Simulation summary

one F atom replacing one O atom in a-InGaZnO4, O site originally coordinated by two Ga at 1.89 and 1.89 Å and one In at 2.20 Å by HSE (remark: a learned potential made the glass; not checked against measurements; one site in one model; includes a lasting rearrangement of the glass) → Fermi level, counted upwards from the conduction band minimum, at which the ion takes two electrons and parts into a neutral O vacancy and a distant ion (charge +1) 0.76 eV